Calculated properties

| Compound | System | Method | Remark | ΔEB(O 1s) with respect to the pristine-film O average [eV] |
|---|---|---|---|---|
| amorphous InGaZnO4 | O atom (neighbours Ga at 1.82 Å (which has 4 O), Zn at 2.04 Å (5 O), In at 2.10 Å (5 O)), defect-free, quenched sample 5 | r2SCAN ΔSCF | not checked against measurements; a learned potential made the glass | -0.19 |